According to LAK ΔSCF on r²SCAN geometries, an In atom (neighbours O at 2.06, 2.06, 2.12, 2.19 and 2.22 Å; nearest metal Zn at 3.00 Å; 2.7 Å from the defect) at interstitial H (charge +1; as a hydroxyl; nearest metals In at 2.6 Å, In at 2.7 Å, Zn at 2.9 Å, In at 3.2 Å and In at 3.3 Å) in amorphous In-Ga-Zn oxide (In:Ga:Zn = 4:2:3) (remark: not checked against measurements; a learned potential made the glass; without the cell's charged background, about 0.2 eV higher per unit of positive charge) has a ΔEB(In 3d) with respect to the pristine-film In average of 0.39 eV.

At the scalar-relativistic LDA level, a free pair of neutral arsenic and molybdenum atoms (lowest electronic state found, relative to the separated-atom limit) (remark: not checked against measurements) shows an interaction energy at a separation of 2.2 Å of -4.173 eV.

According to rev-vdW-DF2//r²SCAN+rVV10, the etch step (*O)2SiF2 + CH3F(g) → (*O)SiF3 + *OCH3 (CH3F breaking the Si-O back bond) on α-quartz SiO2(0001) with 9.7 geminal silanols per nm² (1.44 nm² cell) (remark: r2SCAN+rVV10 missed its lab check on barriers) has an energy barrier from the adsorbed reactants to the transition state of 3.13 eV, an ETS (relative to separated reactants) of 2.73 eV and a back-reaction barrier from an intermediate of 1.26 eV.

At the PBEsol on rescaled r²SCAN geometries level, the V_Al–Cl complex in cubic cobalt aluminide in #221 (Cl adjacent to 8 Co and 1 Al) (remark: not checked against measurements; run without spin, though r2SCAN would give the crystal moments; the small cell strains the interstitial, raising its energy) shows a vacancy trapping energy of interstitial chlorine neglecting zero-point energy (positive when trapping is favorable) of 5.38 eV and a Cl–vacancy binding energy (relative to interstitial Cl, positive for attraction, with r2SCAN ZPE correction) of 5.41 eV.

At the HSE06 (partly with r²SCAN force constants) + T-matrix and Boltzmann transport level, Zr_Al in α-aluminum oxide (direction-averaged, defect charge +1, carrier-phonon scattering not included) (remark: the same calculation in r2SCAN missed its lab check on dopants that give free carriers; the defect's scattering is probably a little low) shows a lattice heat conductivity for 1 × 10¹⁷ defects per cubic centimetre at room temperature of 37.3 W/(m K), a lattice thermal conductivity (LTC) with 1 × 10^18 defects/cm^3 at room temperature of 37.1 W/(m K), a κ_lat(300 K) at a defect concentration of 1×10¹⁹ cm⁻³ of 35.5 W/(m K), a lattice thermal conductivity κL (300 K, 1e20 defects/cm³) of 27.7 W/(m K) and a lattice part of the thermal conductivity at room temperature with 1 × 10²¹ defects per cm³ of 14.0 W/(m K).

At the ωB97M-V//ωB97X-D3(BJ) level, the gas-phase dissociation LaFCl2 → LaCl2 + F (remark: not checked against measurements) shows a bond strength (BDE, 0 K) of 6.88 eV.

At the r²SCAN+rVV10//rev-vdW-DF2 level, the elementary step RuH2(PF3)4* → RuH2(PF3)3* + PF3* on the Ru/Si-terminated (110) surface of RuSi in the CsCl structure type (remark: the same calculation in rev-vdW-DF2 missed its lab check) shows an energy barrier for the surface reaction from the adsorbed initial state of 0.23 eV and an ETS − E(gas-phase reactant) of -0.92 eV.

At the LAK on r²SCAN geometries level, an O atom (bonded to 1 In and 3 Zn; 3.24 Å from the defect) at an O vacancy (charge 0; the missing O was bonded to 1 In and 3 Zn; nearest metals In at 1.7 Å, Zn at 1.7 Å, Zn at 1.7 Å, Zn at 2.6 Å and Zn at 3.3 Å) in amorphous In-Zn mixed oxide with a molar In-to-Zn ratio of 1:1 (remark: such values missed their lab check; a learned potential made the glass) shows a NQCC C_Q for ¹⁷O of 1.51 MHz.

At the DFT-r2SCAN level, the recoil ejection of Cl from the surface of initially bare TiN(100), then modified (N replaced by 3 Cl: 1.4 per nm²) (Cl recoil perpendicular to and away from the surface, site 0.95 Å below the outermost atom, 4 Cl–Ti surface bonds, cell area 0.71 nm², 0 K) (remark: not checked against measurements) shows a neutral Cl removal energy at frozen geometry of 4.58 eV.

According to r²SCAN+rVV10 with PBEsol's Born charges and ε∞, rutile-phase TiO2 doped substitutionally with 2 Al in place of Ti and interstitially with 2 H per 8 formula units (lowest-energy configuration found, relaxed to zero stress, space group P1, ideal rutile axes with a ≤ b, single domain at 0 K and constant strain) (remark: this method missed its lab check; undoped rutile TiO2 comes out much too soft) has a large-signal εr (E ∥ c, ±1 MV/cm) of 69.9, a field-induced polarization at 1 MV/cm along c (stiffer field polarity) of 5.98 μC/cm², a stored energy density U for a 1 MV/cm field in the less polarizable sense of the c axis of 2.92 J/cm³, a ΔPc at 1 MV/cm (E ∥ c, softer sense) of 6.22 μC/cm² and a dielectric energy storage density at 1 MV/cm along the more polarizable of the +c and −c directions of 3.09 J/cm³.

According to ωB97X-D3(BJ), gaseous GeF(dmamp) (name: (1-dimethylamino-2-methyl-2-propoxo)fluorogermanium) has a d(Ge–F) of 1.812 Å, a d(Ge–O) of 1.817 Å, a d(Ge–N) of 2.170 Å, an angle between the Ge–F and Ge–N bonds of 86 deg, an angle between the Ge–F and Ge–O bonds of 99 deg and an angle between the Ge–N and Ge–O bonds of 81 deg.

At the r²SCAN-D4//ωB97X-D3(BJ) level, the gas-phase dissociation HfCl(NMe2) → Hf(NMe2) + Cl (remark: not checked against measurements; the spin-orbit correction may lower a closed shell slightly too much) shows a bond strength (BDE, 0 K) of 5.34 eV.

According to transition-state theory on r²SCAN+rVV10, the reaction O-H* + Hf(MeCp)2Me(OMe) → O-Hf(MeCp)2Me* + MeOH (Hf(MeCp)2Me(OMe) = methoxo(methyl)bis(methylcyclopentadienyl)hafnium) at a full inhibitor layer of trimethoxy(propyl)silane (bound by Si(nPr)(OMe)3 + H* → SiC5H13O2* + CH4O; 2.5 per nm²), less one molecule per cell, on amorphous HfO2 with 6.7 OH per nm² (1.19 nm² cell, gas at 10 Pa) (remark: not checked against measurements; from a constrained structure, not a true saddle; one patch of a glass that a learned potential made; the products lie above the transition state; with estimated vibrations) has an Arrhenius activation energy of the surface reaction starting from the adsorbed state at 250 °C of 1.62 eV, a log₁₀ of the Arrhenius prefactor for the surface reaction starting from the adsorbed state, in s⁻¹, at 250 °C of 10.8, a base-10 logarithm of the unimolecular rate constant from the adsorbed state in s⁻¹ at 250 °C of -4.8 and a log10 of the reaction probability per surface collision at 250 °C of -14.2.

According to binary-encounter-Bethe (BEB) theory on Hartree-Fock orbitals with an ωB97M-V threshold, gaseous WI2 (name: tungsten diiodide) (remark: not checked against measurements; Hartree-Fock's electronic state may differ from DFT's) has a peak electron-impact total ionization cross section (TICS) of 15.5 Å² and an electron energy E_max at peak ionization cross section of 56 eV.

According to DFT-r2SCAN, A15 Mo3Pt in #223 (DFT-r2SCAN optimised crystal structure) (remark: the lattice has imaginary phonons at 295 K in one or more functionals) has a ballistic-limit conductance per cross-sectional area, current crossing the (001) plane of 0.730 ×10¹⁵ S/m², a ballistic-limit conductance per cross-sectional area, current crossing the (110) plane of 0.799 ×10¹⁵ S/m² and a ballistic-limit conductance per cross-sectional area, current crossing the (111) plane of 0.839 ×10¹⁵ S/m².

According to ωB97M(2)//PBE0-D3(BJ), the gas-phase reaction SnCl2 + HF → SnFCl + HCl (remark: not checked against measurements) has a molar enthalpy of reaction, Δ_rH_m, at 298 K of 17.1 kJ/mol.